We ran HSE12s on Mo₂Cr₃Fe (R-3m) and found that its mean density of states in a window of roughly ±0.4 eV centred on E_F is 0.629 states/eV per atom. We ran LDA on a neutral silicon-on-nickel antisite in ScRuNiSi₂ (I-4m2) (25 atoms per supercell) and found that its mean density of states in a window of roughly ±0.4 eV centred on E_F is 0.526 states/eV per atom. We ran PBEsol on antimony at the silicon position in MnCo₂Si (P4/mmm) (1 of 8 replaced) and found that its mean density of states in a window of roughly ±0.4 eV centred on E_F is 0.449 states/eV per atom, its spin polarisation in the vicinity of the Fermi level is 36.28 %, its total spin moment m_s of the cell is 40.92 μB and its maximum local spin moment is 3.001 μB. We ran r2SCAN on a neutral antimony-on-indium antisite (site 3 of 3) in In₃Al₅P₆Sb₂ (Cm) (48 atoms per supercell) and found that its mean density of states in a window of roughly ±0.4 eV centred on E_F is 0.071 states/eV per atom. We ran HISS on tantalum at the zirconium position (3-fold site) in Zr₃AlC₂ MAX phase (1 of 24 replaced) and found that its mean density of states in a window of roughly ±0.4 eV centred on E_F is 0.202 states/eV per atom. When Ni2Ge (P63/mmc) is calculated with SCAN, the mean density of states in a window of roughly ±0.4 eV centred on E_F is 0.559 states/eV per atom. When gold at the platinum position (next to 12 Pt) in Pt₇Pd (Fm-3m) (1 of 28 replaced) is calculated with PBEsol, the mean density of states in a window of roughly ±0.4 eV centred on E_F is 1.506 states/eV per atom. When Sr₂Zr₂Sb₂OF₂ (I4/mmm) is calculated with PBEsol, the mean density of states in a window of roughly ±0.4 eV centred on E_F is 0.287 states/eV per atom. When molybdenum at the vanadium position in Mg₂VO₄ (Fd-3m) (1 of 4 replaced) is calculated with r2SCAN, the mean density of states in a window of roughly ±0.4 eV centred on E_F is 0.239 states/eV per atom, the spin polarisation in the vicinity of the Fermi level is 99.98 %, the total spin moment m_s of the cell is 5 μB and the maximum local spin moment is 1.102 μB. When a neutral copper-on-platinum antisite in WPt₄Cu₃ (C2/m) (32 atoms per supercell) is calculated with PBEsol (remark: doubtful: it relaxed to a cell whose proportions differ from the given one's by over 8%), the mean density of states in a window of roughly ±0.4 eV centred on E_F is 0.574 states/eV per atom. When a neutral magnesium monovacancy (site 1 of 2) in Mg₂HfZrRh₄ (P4/mmm) (32 atoms per supercell) is calculated with r2SCAN, the mean density of states in a window of roughly ±0.4 eV centred on E_F is 0.277 states/eV per atom. When iron at the iridium position (site 2 of 3) in La₄Ir₃Ga (Pmm2) (1 of 12 replaced) is calculated with r2SCAN, the mean density of states in a window of roughly ±0.4 eV centred on E_F is 0.733 states/eV per atom, the spin polarisation in the vicinity of the Fermi level is -2.73 %, the total spin moment m_s of the cell is 2.7 μB and the maximum local spin moment is 2.734 μB. We ran r²SCAN+rVV10 on FeAl5 (Pmma) and found that its mean density of states in a window of roughly ±0.4 eV centred on E_F is 0.329 states/eV per atom. When Ni₂AgCuAl₆ (P3m1) is calculated with SOGGA, the mean density of states in a window of roughly ±0.4 eV centred on E_F is 0.211 states/eV per atom. When tin at the gallium position (site 2 of 3) in Ca₂ZnGa₄Al₃ (C222) (1 of 12 replaced) is calculated with r2SCAN, the mean density of states in a window of roughly ±0.4 eV centred on E_F is 0.206 states/eV per atom. When Hf₂NiAsP (P6₃/mmc) is calculated with r2SCAN, the mean density of states in a window of roughly ±0.4 eV centred on E_F is 0.249 states/eV per atom. We ran HSE06 on Pt substituting for Ir in Sc3Ir3Ge2Si (P31m) (1 in 9) and found that its mean density of states in a window of roughly ±0.4 eV centred on E_F is 0.227 states/eV per atom. We ran PBEsol on a neutral Ge vacancy in YRu2GeP (I4mm) (25-atom cell) and found that its mean density of states in a window of roughly ±0.4 eV centred on E_F is 0.596 states/eV per atom. We ran HSE06 on Sc4GeCBi (P21/m) and found that its mean density of states in a window of roughly ±0.4 eV centred on E_F is 0.504 states/eV per atom. We ran PBEsol on LaY₅Bi₆ (C2/m) and found that its mean density of states in a window of roughly ±0.4 eV centred on E_F is 0.173 states/eV per atom. We ran r2SCAN on palladium at the cobalt position in RuFeCoGa (F-43m) (1 of 8 replaced) and found that its mean density of states in a window of roughly ±0.4 eV centred on E_F is 0.550 states/eV per atom, its spin polarisation in the vicinity of the Fermi level is -16.03 % and its maximum local spin moment is 3.064 μB. When a neutral indium monovacancy (next to 6 Ca and 3 Zn) in CaZnIn (P31m) (27 atoms per supercell) is calculated with PBEsol, the mean density of states in a window of roughly ±0.4 eV centred on E_F is 0.552 states/eV per atom. When Mg substituting for Pd (site 1 of 2) in D022 TaPd3 (I4/mmm) (1 in 27) is calculated with PBEsol, the mean density of states in a window of roughly ±0.4 eV centred on E_F is 0.416 states/eV per atom. We ran r2SCAN on LiMgRh₈Zn₂Ga₄ (I4/mmm) and found that its mean density of states in a window of roughly ±0.4 eV centred on E_F is 0.363 states/eV per atom and its E_mix (ref. MgRh₄ZnGa₂ and LiRh₄ZnGa₂, both P4/mmm) is -0.730 meV/atom.